Computed values

According to harmonic transition-state theory on r²SCAN+rVV10//rev-vdW-DF2, the reaction Al(EtCp)Cl2* → AlCl2* + (EtCp)* on Al/Ru-terminated RuAl(110) (remark: the same calculation in rev-vdW-DF2 missed its lab check on barriers; an adsorbate's ring lies on the surface, and has nearly left its metal; the slab's lower magnetic state isn't used) has a log10 of the forward rate coefficient in s⁻¹ at 200 °C of 9.2, a log10 of the forward rate coefficient in s⁻¹ at 300 °C of 10.0 and a log10 of the forward rate coefficient in s⁻¹ at 400 °C of 10.6.